| Crystal | Symmetry | Method | Result |
|---|---|---|---|
| AgCuReCl6 | R3 | r²SCAN+rVV10 | ρ_calc 4.80 g/cc; energy relative to the most stable decomposition products 29 meV atom⁻¹; energy of cohesion 3.37 eV atom⁻¹ |
| Na₂MgSnSe₄ | No. 125 | r²SCAN+rVV10 | weighted surface energy γ̄ (Wulff shape) 0.36 J/m^2; percentage of total facet area from the dominant form in the equilibrium morphology 38 %; flatness of the equilibrium crystal shape 1; elongation of the Wulff shape 2.66; sphericity of the equilibrium crystal shape 0.85; formation energy E_f of 5 nm NPs -0.960 eV atom⁻¹ |